Relaxed structures from a DFT study of interstitial H at the Σ3 (112)[1-10] symmetric tilt grain boundary in diamond-cubic Si

They can include metastable forms and reference structures, such as a clean host or a free molecule. Learned potentials proposed many of the starting structures, and made any amorphous part.

A periodic cell (HSi224, charge +1), relaxed in r2SCAN:
225
Lattice="11.549 9.4297 0 -3.8497 9.4297 0 0 0 31.8957" pbc="T T T"
Si 0.871 10.246 0.085
Si 8.57 10.247 0.082
Si -2.768 10.25 0.083
Si 4.93 10.251 0.081
Si 2.899 11.465 0.44
Si 10.598 11.464 0.44
Si -0.947 11.701 0.492
Si 6.751 11.701 0.491
Si 0.904 6.321 1.676
Si 4.888 6.323 1.67
Si -2.177 8.616 1.715
Si 0.276 8.616 1.725
Si 5.521 8.616 1.713
Si 7.975 8.617 1.723
Si 4.753 15.751 1.675
Si 8.738 15.752 1.671
Si -0.957 2.996 2.665
Si 2.898 3.183 2.686
Si 2.898 5.581 2.729
Si 2.892 12.426 2.664
Si 6.747 12.613 2.686
Si 6.747 15.011 2.728
Si -0.956 5.375 2.769
Si 2.893 14.806 2.768
Si 0.996 2.338 3.803
Si 0.943 11.766 3.817
Si 4.845 11.768 3.802
Si 8.642 11.766 3.816
Si -2.803 9.413 3.855
Si 0.885 9.411 3.879
Si 4.895 9.413 3.853
Si 8.584 9.411 3.878
Si 2.901 8.639 4.894
Si 6.751 18.069 4.893
Si -0.961 6.227 4.982
Si 6.737 6.227 4.981
Si 2.896 6.283 4.97
Si 6.745 15.713 4.969
Si -0.972 8.596 5.072
Si 6.726 8.596 5.069
Si 0.971 3.125 6.012
Si 0.962 12.549 6.032
Si 8.661 12.549 6.031
Si 4.819 12.555 6.011
Si 0.976 5.476 6.078
Si 4.807 5.473 6.091
Si 4.825 14.906 6.076
Si 8.656 14.903 6.091
Si -0.949 2.346 7.116
Si -0.969 11.758 7.124
Si 2.9 11.775 7.117
Si 6.729 11.759 7.122
Si 2.91 9.415 7.158
Si 10.61 9.416 7.157
Si -0.978 9.399 7.271
Si 6.716 9.4 7.268
Si 0.972 6.265 8.298
Si 4.808 6.253 8.318
Si 0.988 8.614 8.282
Si 8.685 8.614 8.272
Si 4.818 15.695 8.295
Si 8.658 15.683 8.318
Si -2.907 8.602 8.377
Si 4.79 8.602 8.378
Si -0.945 3.135 9.322
Si 2.875 3.13 9.327
Si 2.903 12.564 9.323
Si 6.721 12.56 9.324
Si -0.95 5.502 9.429
Si 2.88 5.494 9.439
Si 2.898 14.931 9.429
Si 6.727 14.924 9.434
Si 0.967 11.747 10.35
Si 8.664 11.751 10.345
Si 0.962 2.279 10.396
Si 4.81 11.709 10.397
Si 0.98 9.406 10.489
Si 8.671 9.409 10.477
Si -2.892 9.378 10.638
Si 4.799 9.377 10.64
Si -0.929 6.307 11.671
Si 2.858 6.304 11.677
Si 6.766 6.305 11.671
Si -0.886 8.669 11.74
Si 6.808 8.668 11.729
Si 10.514 8.666 11.738
Si 6.699 15.733 11.673
Si 2.818 8.667 11.765
Si 0.963 12.631 12.477
Si 8.657 12.638 12.473
Si 0.966 3.015 12.58
Si 4.806 12.445 12.581
Si 0.964 5.375 12.713
Si 4.812 5.521 12.697
Si 4.807 14.806 12.715
Si 8.659 14.96 12.687
Si 2.964 2.439 13.704
Si 2.808 11.867 13.707
Si 6.809 11.877 13.7
Si 10.508 11.878 13.696
Si -0.27 9.581 13.901
Si 2.193 9.579 13.911
Si 7.415 9.585 13.888
Si 9.876 9.587 13.869
Si 0.973 5.3 15.049
Si 4.809 5.439 15.047
Si 8.648 14.89 15.036
Si 4.801 14.716 15.052
Si -1.012 4.076 15.43
Si 2.932 4.037 15.46
Si 2.835 13.467 15.46
Si 6.779 13.48 15.455
Si 10.47 8.585 15.945
Si -0.849 8.63 16.019
Si 2.777 8.621 16.02
Si 6.825 8.615 15.998
Si 0.961 7.164 16.435
Si 8.644 7.164 16.427
Si -2.877 7.415 16.377
Si 4.801 7.395 16.379
Si 9.785 10.365 17.37
Si 2.967 3.115 17.614
Si -1.029 3.186 17.587
Si 2.819 12.546 17.612
Si 6.794 12.568 17.612
Si -0.26 10.249 17.674
Si 2.195 10.249 17.663
Si 7.373 10.255 17.653
Si 0.969 6.248 18.63
Si 4.817 6.44 18.607
H 10.695 9.863 18.611
Si 4.804 15.69 18.628
Si 8.684 15.882 18.605
Si 0.979 3.843 18.68
Si 4.82 4.061 18.72
Si 4.804 13.289 18.68
Si 8.656 13.5 18.715
Si -0.919 7.09 19.776
Si 2.87 7.093 19.758
Si 6.764 7.092 19.77
Si -0.844 9.444 19.834
Si 2.822 9.449 19.802
Si 6.83 9.445 19.826
Si 6.724 16.459 19.772
Si 10.574 9.342 20.124
Si 4.813 10.228 20.849
Si 0.971 3.161 20.932
Si -2.803 10.233 20.942
Si 0.979 12.639 20.934
Si 4.817 12.586 20.922
Si 8.687 12.664 20.936
Si 1.003 10.27 21.035
Si 8.653 10.298 21.039
Si 2.897 3.961 22.041
Si -0.939 6.318 21.995
Si 2.897 6.312 21.969
Si 6.752 6.317 21.99
Si 6.738 13.371 22.046
Si 6.749 15.72 22
Si -0.935 3.965 22.063
Si 2.908 13.392 22.052
Si -2.875 7.08 23.093
Si 0.992 7.107 23.09
Si 4.815 7.09 23.079
Si 8.681 7.103 23.088
Si 4.809 9.45 23.117
Si -2.87 9.44 23.186
Si 1.005 9.466 23.235
Si 8.7 9.463 23.242
Si 6.727 10.248 24.248
Si -0.941 3.185 24.29
Si 2.896 3.175 24.264
Si -0.945 10.255 24.273
Si 2.93 10.266 24.344
Si 2.907 12.615 24.281
Si 6.747 12.596 24.269
Si 10.625 10.266 24.358
Si 0.993 6.308 25.292
Si 4.811 6.304 25.287
Si 4.841 15.737 25.294
Si 8.663 15.727 25.299
Si 0.989 3.943 25.409
Si 4.818 3.937 25.396
Si 4.835 13.371 25.405
Si 8.666 13.361 25.403
Si -0.947 7.118 26.317
Si 6.748 7.117 26.314
Si 2.905 7.161 26.362
Si 6.753 16.589 26.364
Si -0.955 9.459 26.472
Si 6.738 9.457 26.456
Si 2.915 9.492 26.609
Si 10.61 9.489 26.619
Si 1.009 3.133 27.648
Si 0.945 12.563 27.639
Si 4.858 12.564 27.645
Si 8.643 12.56 27.644
Si -2.8 10.2 27.734
Si 0.909 10.199 27.715
Si 4.899 10.2 27.729
Si 8.599 10.197 27.711
Si -0.948 6.233 28.444
Si 6.751 6.234 28.441
Si 2.902 6.425 28.546
Si 6.752 15.854 28.548
Si -0.949 3.915 28.663
Si 2.903 4.066 28.682
Si 2.9 13.345 28.66
Si 6.751 13.495 28.683
Si -2.795 6.999 29.667
Si 0.9 6.997 29.667
Si 4.904 6.999 29.665
Si 4.748 16.427 29.665
Si -2.177 9.286 29.878
Si 0.288 9.286 29.872
Si 5.52 9.286 29.874
Si 7.984 9.285 29.869
Si -0.95 3.995 31.011
Si 2.901 4.148 31.018
Si 2.899 13.425 31.009
Si 6.75 13.579 31.019
Si 0.93 5.396 31.42
Si 4.871 5.396 31.417
Si 4.778 14.826 31.419
Si 8.72 14.825 31.418

A periodic cell (HSi224, charge +1), relaxed in r2SCAN:
225
Lattice="11.549 9.4297 0 -3.8497 9.4297 0 0 0 31.8957" pbc="T T T"
Si -2.781 10.244 0.094
Si 0.859 10.241 0.091
Si 4.919 10.244 0.093
Si 8.559 10.241 0.091
Si 2.888 11.458 0.451
Si 10.586 11.458 0.452
Si -0.959 11.694 0.504
Si 6.741 11.695 0.503
Si 0.894 6.317 1.687
Si 4.879 6.318 1.683
Si -2.186 8.612 1.726
Si 0.267 8.612 1.735
Si 5.513 8.611 1.726
Si 7.966 8.612 1.734
Si 4.744 15.747 1.686
Si 8.729 15.749 1.684
Si -0.966 2.992 2.675
Si 2.89 3.178 2.697
Si 2.888 5.576 2.74
Si 2.884 12.421 2.675
Si 6.739 12.608 2.696
Si 6.738 15.006 2.74
Si -0.965 5.371 2.78
Si 2.885 14.801 2.78
Si 0.988 2.334 3.814
Si 0.935 11.762 3.827
Si 4.838 11.764 3.814
Si 8.634 11.762 3.827
Si -2.811 9.41 3.866
Si 0.879 9.407 3.889
Si 4.889 9.409 3.866
Si 8.577 9.407 3.888
Si 2.894 8.635 4.905
Si 6.744 18.065 4.904
Si -0.968 6.224 4.992
Si 6.732 6.223 4.993
Si 2.889 6.279 4.98
Si 6.739 15.709 4.98
Si -0.978 8.593 5.082
Si 6.721 8.593 5.082
Si 0.964 3.122 6.021
Si 0.957 12.546 6.041
Si 8.656 12.546 6.041
Si 4.816 12.551 6.022
Si 0.97 5.473 6.088
Si 4.801 5.47 6.102
Si 4.82 14.902 6.088
Si 8.65 14.899 6.101
Si -0.955 2.342 7.126
Si -0.975 11.756 7.132
Si 2.896 11.772 7.125
Si 6.726 11.755 7.133
Si 2.906 9.412 7.169
Si 10.605 9.412 7.168
Si -0.984 9.397 7.281
Si 6.716 9.396 7.282
Si 0.966 6.262 8.307
Si 4.805 6.251 8.329
Si 0.984 8.611 8.289
Si 8.684 8.611 8.29
Si 4.818 15.692 8.308
Si 8.654 15.681 8.327
Si -2.912 8.6 8.388
Si 4.788 8.599 8.39
Si -0.95 3.133 9.331
Si 2.869 3.128 9.333
Si 2.903 12.562 9.331
Si 6.723 12.557 9.335
Si -0.955 5.499 9.438
Si 2.876 5.492 9.448
Si 2.896 14.929 9.439
Si 6.727 14.921 9.448
Si 0.963 11.744 10.348
Si 0.957 2.276 10.402
Si 4.811 11.705 10.403
Si 8.663 11.745 10.359
Si 0.976 9.403 10.495
Si 8.679 9.404 10.497
Si -2.9 9.375 10.649
Si 4.802 9.374 10.652
Si -0.936 6.306 11.678
Si 2.85 6.305 11.686
Si 6.77 6.305 11.68
Si -0.892 8.668 11.744
Si 6.812 8.668 11.747
Si 6.707 15.734 11.686
Si 2.815 8.667 11.77
Si 10.517 8.666 11.772
Si 0.959 12.633 12.473
Si 8.662 12.633 12.486
Si 0.953 3.015 12.585
Si 4.815 12.443 12.585
Si 0.955 5.374 12.719
Si 4.811 5.52 12.693
Si 4.813 14.802 12.72
Si 8.661 14.951 12.707
Si 2.959 2.438 13.692
Si 2.806 11.869 13.692
Si 6.814 11.872 13.711
Si 10.507 11.869 13.715
Si -0.282 9.581 13.905
Si 2.177 9.588 13.906
Si 7.437 9.587 13.9
Si 9.897 9.581 13.917
Si 4.808 5.451 15.046
Si 0.946 5.296 15.054
Si 4.821 14.726 15.056
Si 8.659 14.871 15.058
Si 2.917 4.048 15.435
Si 2.85 13.478 15.433
Si -1.014 4.039 15.469
Si 6.782 13.467 15.47
Si -0.867 8.619 16.02
Si 2.763 8.633 16.007
Si 6.852 8.64 16.009
Si 10.476 8.62 16.026
Si 4.811 7.451 16.331
Si 0.955 7.168 16.431
Si 8.654 7.168 16.433
Si -2.894 7.398 16.389
Si -1.038 3.113 17.621
Si 2.896 3.088 17.578
Si 2.871 12.518 17.573
Si 6.804 12.545 17.626
Si -0.272 10.238 17.677
Si 2.179 10.242 17.668
Si 7.43 10.247 17.677
Si 9.885 10.246 17.668
Si 4.81 4.189 18.332
Si 0.949 6.259 18.628
Si 4.814 6.538 18.555
Si 4.812 15.689 18.63
Si 8.658 15.867 18.614
Si 0.946 3.865 18.691
Si 4.816 13.295 18.692
Si 8.66 13.488 18.729
Si -0.944 7.089 19.775
Si 2.853 7.083 19.752
Si 6.768 7.088 19.768
Si -0.901 9.446 19.831
Si 2.824 9.444 19.809
Si 6.822 9.448 19.834
Si 10.501 9.448 19.811
Si 6.71 16.523 19.764
H 0.979 13.255 19.899
Si 0.942 0.784 20.866
Si 0.946 3.138 20.928
Si 4.81 10.212 20.866
Si 4.815 12.567 20.929
Si 8.662 12.631 20.942
Si 8.675 10.261 21.038
Si 0.973 10.169 21.052
Si 0.966 12.496 21.308
Si -0.964 6.309 21.993
Si 2.892 6.31 21.974
Si 6.731 6.317 21.994
Si 6.729 13.383 22.048
Si 6.729 15.734 21.972
Si -0.96 3.955 22.061
Si 2.817 3.96 22.109
Si 2.955 13.394 22.127
Si 0.969 7.075 23.1
Si 4.801 7.083 23.096
Si 8.67 7.098 23.091
Si -2.915 9.439 23.131
Si 4.793 9.444 23.133
Si 8.647 16.509 23.086
Si 8.678 9.458 23.239
Si 0.981 9.431 23.277
Si -0.962 3.173 24.291
Si 2.864 3.153 24.32
Si -0.996 10.233 24.262
Si 6.714 10.243 24.256
Si 2.907 12.597 24.343
Si 6.729 12.593 24.27
Si 2.915 10.246 24.365
Si 10.604 10.253 24.355
Si 0.975 6.29 25.309
Si 4.795 6.294 25.303
Si 4.824 15.73 25.298
Si 8.643 15.723 25.294
Si 0.952 3.928 25.442
Si 4.8 3.928 25.422
Si 4.838 13.366 25.44
Si 8.649 13.356 25.405
Si -0.97 7.107 26.323
Si 6.734 7.111 26.324
Si 2.886 7.147 26.376
Si 6.736 16.582 26.369
Si -0.984 9.447 26.471
Si 6.718 9.453 26.463
Si 2.896 9.477 26.628
Si 10.592 9.482 26.619
Si 8.627 12.553 27.649
Si 0.987 3.119 27.675
Si -2.822 10.187 27.745
Si 0.883 10.187 27.718
Si 4.883 10.189 27.744
Si 8.583 10.189 27.715
Si 0.928 12.551 27.662
Si 4.848 12.552 27.672
Si -0.965 6.223 28.451
Si 6.735 6.226 28.451
Si 2.887 6.414 28.56
Si 6.736 15.846 28.554
Si -0.971 3.906 28.679
Si 2.885 4.055 28.7
Si 2.886 13.338 28.677
Si 6.741 13.488 28.699
Si -2.811 6.99 29.676
Si 0.883 6.989 29.675
Si 4.89 6.99 29.678
Si 4.734 16.42 29.674
Si -2.194 9.276 29.888
Si 0.27 9.277 29.879
Si 5.507 9.277 29.888
Si 7.971 9.279 29.877
Si -0.966 3.99 31.026
Si 2.887 4.143 31.034
Si 2.887 13.42 31.024
Si 6.739 13.574 31.034
Si 0.915 5.39 31.431
Si 4.858 5.39 31.431
Si 4.766 14.821 31.43
Si 8.707 14.822 31.432

A periodic cell (HSi224, charge +1), relaxed in r2SCAN:
225
Lattice="11.549 9.4297 0 -3.8497 9.4297 0 0 0 31.8957" pbc="T T T"
Si -2.78 10.247 0.086
Si 0.859 10.244 0.083
Si 4.92 10.247 0.085
Si 8.559 10.244 0.084
Si 2.887 11.461 0.443
Si 10.587 11.46 0.443
Si -0.959 11.697 0.495
Si 6.741 11.697 0.495
Si 0.895 6.318 1.68
Si 4.879 6.32 1.675
Si -2.186 8.613 1.717
Si 0.267 8.614 1.726
Si 5.513 8.613 1.717
Si 7.966 8.614 1.726
Si 4.745 15.748 1.679
Si 8.73 15.749 1.675
Si -0.965 2.994 2.667
Si 2.89 3.181 2.688
Si 2.889 5.579 2.732
Si 2.884 12.423 2.666
Si 6.74 12.611 2.688
Si 6.739 15.008 2.732
Si -0.965 5.373 2.773
Si 2.885 14.803 2.772
Si 0.989 2.336 3.806
Si 0.935 11.764 3.818
Si 4.838 11.766 3.805
Si 8.635 11.765 3.818
Si -2.809 9.411 3.858
Si 0.878 9.409 3.88
Si 4.889 9.412 3.857
Si 8.578 9.41 3.88
Si 2.894 8.638 4.896
Si 6.745 18.068 4.896
Si -0.967 6.226 4.985
Si 6.731 6.226 4.984
Si 2.889 6.282 4.972
Si 6.74 15.712 4.972
Si -0.977 8.595 5.074
Si 6.721 8.595 5.072
Si 0.967 3.124 6.014
Si 0.956 12.547 6.032
Si 8.657 12.548 6.033
Si 4.814 12.554 6.013
Si 0.971 5.475 6.081
Si 4.801 5.471 6.092
Si 4.82 14.905 6.079
Si 8.652 14.902 6.093
Si -0.953 2.346 7.118
Si -0.973 11.758 7.127
Si 2.895 11.775 7.117
Si 6.726 11.758 7.123
Si 2.905 9.415 7.159
Si 10.608 9.415 7.159
Si -0.982 9.399 7.274
Si 6.714 9.4 7.271
Si 0.969 6.265 8.301
Si 4.803 6.251 8.318
Si 0.985 8.614 8.284
Si 8.684 8.615 8.276
Si 4.817 15.696 8.299
Si 8.658 15.683 8.32
Si -2.909 8.602 8.38
Si 4.787 8.599 8.376
Si -0.945 3.136 9.323
Si 2.873 3.13 9.329
Si 2.899 12.565 9.323
Si 6.721 12.561 9.324
Si -0.952 5.503 9.434
Si 2.877 5.494 9.444
Si 2.894 14.932 9.428
Si 6.728 14.926 9.437
Si 8.664 11.752 10.343
Si 0.961 2.28 10.398
Si 0.965 11.747 10.353
Si 4.808 11.701 10.386
Si 0.979 9.406 10.492
Si 8.677 9.41 10.481
Si -2.892 9.378 10.642
Si 4.796 9.372 10.637
Si -0.926 6.309 11.675
Si 2.854 6.306 11.683
Si 6.76 6.308 11.669
Si -0.886 8.671 11.744
Si 6.809 8.673 11.725
Si 6.707 15.738 11.675
Si 2.817 8.668 11.77
Si 10.517 8.673 11.752
Si 0.96 12.63 12.482
Si 8.663 12.65 12.465
Si 0.97 3.02 12.58
Si 4.8 12.431 12.569
Si 0.963 5.378 12.725
Si 4.81 5.52 12.699
Si 4.807 14.786 12.679
Si 8.664 14.966 12.698
Si 2.963 2.438 13.711
Si 2.807 11.866 13.71
Si 6.81 11.901 13.687
Si 10.511 11.9 13.693
Si -0.274 9.579 13.908
Si 2.191 9.577 13.918
Si 7.417 9.617 13.868
Si 9.898 9.618 13.878
Si 4.802 5.439 15.049
Si 4.806 14.674 15.01
Si 8.667 14.877 15.048
Si 0.962 5.29 15.063
Si -1.008 4.044 15.467
Si 2.928 4.035 15.47
Si 2.825 13.469 15.468
Si 6.794 13.477 15.468
Si 8.655 7.315 16.037
Si -0.852 8.623 16.025
Si 2.769 8.617 16.027
Si 6.768 8.691 15.978
Si 10.543 8.689 15.985
Si 0.956 7.159 16.443
Si -2.874 7.397 16.384
Si 4.794 7.391 16.384
H 4.773 16.203 17.547
Si -1.029 3.114 17.617
Si 2.95 3.112 17.623
Si 2.8 12.537 17.618
Si 6.816 12.542 17.619
Si -0.272 10.245 17.679
Si 2.182 10.24 17.669
Si 7.432 10.239 17.674
Si 9.883 10.246 17.667
Si 0.956 6.248 18.639
Si 4.804 6.429 18.614
Si 8.672 15.86 18.612
Si 0.96 3.849 18.687
Si 4.805 4.051 18.731
Si 4.806 13.19 18.703
Si 8.668 13.481 18.729
Si 4.808 15.539 18.993
Si -0.934 7.095 19.779
Si 2.855 7.092 19.765
Si 6.705 7.101 19.837
Si 2.803 9.447 19.814
Si -0.881 9.45 19.835
Si 6.823 9.457 19.84
Si 10.505 9.458 19.816
Si 6.764 16.533 19.818
Si 0.957 0.791 20.86
Si 0.957 3.148 20.929
Si 4.797 10.197 20.872
Si 0.961 12.63 20.946
Si 8.668 12.636 20.946
Si 0.974 10.26 21.037
Si 8.676 10.267 21.04
Si 4.807 12.55 20.967
Si 2.874 3.952 22.045
Si -0.958 6.311 21.996
Si 2.879 6.304 21.976
Si 6.726 6.303 22.044
Si 6.744 15.73 22.021
Si -0.951 3.958 22.06
Si 2.887 13.377 22.068
Si 6.733 13.377 22.054
Si -2.883 7.087 23.105
Si 0.97 7.102 23.092
Si 4.783 7.079 23.11
Si 8.67 7.104 23.105
Si -2.909 9.448 23.128
Si 4.789 9.437 23.14
Si 0.98 9.461 23.239
Si 8.681 9.464 23.242
Si -0.958 3.179 24.288
Si 2.878 3.167 24.267
Si -0.987 10.248 24.25
Si 6.712 10.244 24.254
Si 2.889 12.604 24.297
Si 6.731 12.593 24.275
Si 2.905 10.256 24.354
Si 10.609 10.26 24.351
Si 0.975 6.302 25.296
Si 4.789 6.292 25.312
Si 4.825 15.731 25.306
Si 8.649 15.726 25.307
Si 0.97 3.938 25.411
Si 4.797 3.926 25.406
Si 4.82 13.366 25.413
Si 8.653 13.359 25.404
Si -0.962 7.116 26.323
Si 6.731 7.114 26.322
Si 2.881 7.154 26.374
Si 6.738 16.586 26.371
Si -0.981 9.457 26.458
Si 6.719 9.455 26.462
Si 2.894 9.485 26.618
Si 10.595 9.487 26.615
Si 0.993 3.129 27.65
Si 0.927 12.555 27.648
Si 8.629 12.556 27.646
Si -2.818 10.196 27.734
Si 0.883 10.192 27.711
Si 4.881 10.195 27.735
Si 8.585 10.193 27.711
Si 4.843 12.558 27.652
Si -0.962 6.23 28.449
Si 6.735 6.229 28.448
Si 2.884 6.42 28.556
Si 6.737 15.85 28.554
Si -0.964 3.911 28.666
Si 2.886 4.061 28.688
Si 2.884 13.34 28.666
Si 6.737 13.491 28.687
Si -2.81 6.995 29.672
Si 0.884 6.993 29.675
Si 4.888 6.995 29.672
Si 4.734 16.423 29.671
Si -2.194 9.282 29.879
Si 0.27 9.282 29.871
Si 5.507 9.282 29.879
Si 7.971 9.282 29.871
Si -0.963 3.991 31.015
Si 2.887 4.145 31.023
Si 2.887 13.421 31.014
Si 6.737 13.575 31.022
Si 0.916 5.391 31.426
Si 4.858 5.392 31.423
Si 4.766 14.822 31.424
Si 8.708 14.822 31.423

A periodic cell (HSi224, charge +1), relaxed in r2SCAN:
225
Lattice="11.549 9.4297 0 -3.8497 9.4297 0 0 0 31.8957" pbc="T T T"
Si -2.781 10.247 0.082
Si 0.858 10.244 0.083
Si 4.917 10.247 0.085
Si 8.556 10.244 0.085
Si 2.885 11.461 0.443
Si 10.585 11.461 0.441
Si -0.961 11.698 0.493
Si 6.738 11.698 0.495
Si 0.893 6.318 1.678
Si 4.878 6.319 1.674
Si -2.189 8.613 1.716
Si 0.265 8.614 1.726
Si 5.511 8.613 1.718
Si 7.964 8.614 1.728
Si 4.742 15.748 1.679
Si 8.727 15.749 1.673
Si -0.967 2.992 2.667
Si 2.888 3.179 2.689
Si 2.887 5.577 2.732
Si 2.882 12.422 2.668
Si 6.737 12.61 2.69
Si 6.737 15.008 2.732
Si -0.967 5.372 2.772
Si 2.883 14.802 2.773
Si 0.986 2.334 3.806
Si 0.933 11.763 3.82
Si 4.836 11.764 3.808
Si 8.633 11.764 3.82
Si -2.812 9.41 3.858
Si 0.876 9.408 3.881
Si 4.887 9.409 3.86
Si 8.575 9.408 3.883
Si 2.893 8.635 4.898
Si 6.742 18.066 4.899
Si -0.97 6.223 4.986
Si 6.73 6.223 4.987
Si 2.888 6.279 4.974
Si 6.738 15.71 4.973
Si -0.981 8.593 5.074
Si 6.719 8.593 5.076
Si 0.963 3.121 6.016
Si 0.955 12.545 6.036
Si 8.655 12.546 6.036
Si 4.813 12.55 6.017
Si 0.968 5.472 6.082
Si 4.799 5.469 6.096
Si 4.818 14.902 6.082
Si 8.649 14.9 6.096
Si -0.956 2.342 7.122
Si -0.976 11.755 7.128
Si 2.894 11.771 7.121
Si 6.725 11.755 7.129
Si 2.905 9.411 7.163
Si 10.604 9.412 7.164
Si -0.986 9.396 7.275
Si 6.715 9.396 7.277
Si 4.804 6.248 8.324
Si 0.966 6.26 8.302
Si 0.983 8.609 8.282
Si 8.683 8.609 8.286
Si 4.816 15.69 8.302
Si 8.653 15.681 8.324
Si -2.913 8.6 8.385
Si 4.787 8.597 8.384
Si -0.951 3.132 9.329
Si 2.869 3.125 9.332
Si 2.9 12.559 9.328
Si 6.722 12.555 9.332
Si -0.956 5.498 9.434
Si 2.875 5.489 9.444
Si 2.896 14.925 9.434
Si 6.725 14.92 9.444
Si 0.957 2.279 10.405
Si 0.962 11.742 10.352
Si 4.809 11.702 10.399
Si 8.663 11.742 10.355
Si 0.976 9.4 10.489
Si 8.677 9.4 10.494
Si -2.903 9.377 10.648
Si 4.804 9.371 10.647
Si -0.937 6.303 11.677
Si 2.853 6.298 11.685
Si 6.77 6.299 11.676
Si -0.893 8.666 11.738
Si 6.812 8.662 11.745
Si 6.703 15.731 11.682
Si 2.817 8.661 11.761
Si 10.514 8.664 11.772
Si 0.96 12.626 12.481
Si 8.66 12.626 12.483
Si 0.952 3.018 12.589
Si 4.815 12.437 12.582
Si 0.955 5.38 12.726
Si 4.814 5.515 12.695
Si 4.812 14.797 12.72
Si 8.657 14.945 12.698
Si 2.954 2.446 13.707
Si 2.813 11.863 13.701
Si 6.811 11.859 13.707
Si 10.507 11.87 13.716
Si -0.279 9.586 13.895
Si 2.189 9.579 13.901
Si 7.427 9.572 13.905
Si 9.891 9.579 13.917
Si 4.818 5.424 15.044
Si 8.649 14.851 15.046
Si 0.948 5.321 15.066
Si 4.819 14.719 15.055
Si 2.854 13.467 15.447
Si -1.011 4.046 15.469
Si 2.917 4.058 15.453
Si 6.776 13.453 15.465
Si -0.909 8.594 15.982
Si 2.818 8.585 15.983
Si 6.847 8.618 16.022
Si 10.47 8.618 16.024
Si 8.659 7.158 16.438
Si -2.922 7.367 16.382
Si 4.84 7.366 16.38
Si 0.951 7.195 16.47
Si -1.043 3.118 17.617
Si 2.899 3.165 17.614
H 0.957 10.28 17.613
Si 6.807 12.54 17.621
Si 2.872 12.586 17.609
Si -0.695 10.245 17.68
Si 2.61 10.24 17.67
Si 7.426 10.24 17.68
Si 9.887 10.247 17.67
Si 4.823 6.401 18.604
Si 4.816 15.698 18.641
Si 8.65 15.859 18.616
Si 0.922 3.881 18.704
Si 4.815 4.008 18.721
Si 0.946 6.274 18.656
Si 4.843 13.308 18.705
Si 8.657 13.481 18.729
Si -0.961 7.083 19.786
Si 2.877 7.061 19.764
Si 6.761 7.082 19.776
Si 6.821 9.44 19.835
Si 10.5 9.453 19.817
Si 6.711 16.53 19.771
Si -0.935 9.432 19.876
Si 2.863 9.415 19.85
Si 0.917 0.805 20.895
Si 0.952 3.16 20.94
Si 4.836 10.226 20.893
Si 0.969 12.63 20.942
Si 4.811 12.583 20.937
Si 8.659 12.63 20.942
Si 0.978 10.267 20.991
Si 8.67 10.259 21.039
Si 2.878 3.949 22.045
Si -0.967 6.309 22.003
Si 2.888 6.299 21.98
Si 6.74 6.311 21.994
Si 6.73 13.387 22.049
Si 6.73 15.739 21.978
Si -0.965 3.956 22.063
Si 2.898 13.387 22.059
Si 0.971 7.097 23.083
Si 4.805 7.083 23.087
Si 8.669 7.101 23.092
Si -2.919 9.447 23.148
Si 4.799 9.443 23.146
Si 8.645 16.516 23.09
Si 0.982 9.458 23.205
Si 8.679 9.46 23.24
Si -0.981 10.246 24.239
Si -0.962 3.179 24.291
Si 2.882 3.165 24.265
Si 6.719 10.249 24.26
Si 2.903 10.258 24.339
Si 2.89 12.607 24.286
Si 6.729 12.598 24.269
Si 10.599 10.261 24.361
Si 0.976 6.304 25.29
Si 4.796 6.297 25.293
Si 4.824 15.732 25.295
Si 8.642 15.728 25.296
Si 0.971 3.938 25.405
Si 4.801 3.93 25.4
Si 4.819 13.367 25.409
Si 8.648 13.362 25.404
Si -0.965 7.114 26.313
Si 6.733 7.115 26.317
Si 2.887 7.155 26.363
Si -0.974 9.456 26.45
Si 6.734 16.585 26.367
Si 6.721 9.456 26.464
Si 2.891 9.486 26.606
Si 10.592 9.486 26.62
Si 0.994 3.13 27.645
Si 0.928 12.557 27.642
Si 4.841 12.559 27.648
Si 8.626 12.558 27.645
Si -2.814 10.196 27.726
Si 0.885 10.194 27.707
Si 4.878 10.196 27.73
Si 8.583 10.195 27.716
Si -0.964 6.231 28.442
Si 6.734 6.23 28.444
Si 2.886 6.421 28.548
Si 6.734 15.851 28.55
Si -0.964 3.912 28.662
Si 2.886 4.062 28.683
Si 2.884 13.341 28.664
Si 6.734 13.491 28.686
Si -2.811 6.995 29.666
Si 0.884 6.994 29.666
Si 4.887 6.995 29.668
Si 4.732 16.424 29.669
Si -2.192 9.283 29.873
Si 0.272 9.282 29.868
Si 5.501 9.283 29.877
Si 7.966 9.283 29.873
Si -0.964 3.992 31.011
Si 2.886 4.146 31.02
Si 2.885 13.422 31.013
Si 6.735 13.576 31.022
Si 0.915 5.394 31.421
Si 4.856 5.393 31.42
Si 4.764 14.823 31.423
Si 8.707 14.823 31.419
